Computed values

According to HSE06 hybrid DFT, C1 Ge2 Si2 [Cm] (remark: doubtful) has a calculated direct gap Eg,dir of 0.588 eV.

According to r2SCAN+rVV10, a neutral Lu vacancy in LuTaO4 [P21/c] (48-atom cell) has a total magnetization of the cell of 3 μ_B and a maximum site-projected spin moment of 0.746 μ_B.

According to DFT-LDA, Ag1 Al3 Ni2 [P3m1] has an electronic density of states near the Fermi level (within about 0.2 eV) of 0.440 states/eV per atom.

According to r2SCAN meta-GGA, a neutral V-on-Zn antisite in V2ZnN [R-3m] (28-atom cell) has an average outward displacement of the defect's nearest neighbors of -0.029 angstrom and a largest displacement of a host atom of 0.033 angstrom.

At the HSEsol level, Ba1 In1 Sb1 [Pnma] shows a calculated Eg of 0.0 eV.

At the HISS level, a neutral La interstitial in La4InGe [P21/m] (24-atom cell) shows an electronic density of states near the Fermi level (within about 0.4 eV) of 0.750 states/eV per atom.

According to DFT-LDA, neutral O_i in rhabdophane-type LaPO4 (36-atom cell, μi = μi(pure element)) (remark: doubtful: it includes the strain energy of another functional's geometry) has an E_f of 1.4 eV.

At the DFT (PBEsol) level, Al2 C1 Ta3 [P4132] shows an E_f of -0.5 eV per atom.

At the PBEsol+DMFT level, N5 Nb4 [I4/m] shows a maximum long-time d-shell magnetic moment in the paramagnetic phase of 0.031 μ_B, a largest equal-time local magnetic moment of any d shell of 1.552 μ_B and a quasiparticle mass enhancement of 1.070.

At the r2SCAN meta-GGA level, Br_Se (6-fold site) in Nb3 Se4 [P63/m] (1 of 24 replaced) shows an electronic density of states near the Fermi level (within about 0.4 eV) of 0.391 states/eV per atom.

At the PET-OMat-S (machine-learned potential) level, the Cu1 In1 S2(010) surface [Pna21] (15.5 Å slab) shows a specific surface energy of 0.4 J/m^2.

According to r2SCAN+SOC, the V3 W5(110) surface [P4/mmm] (6.5 Å slab) has a calculated Eg of 0.0 eV.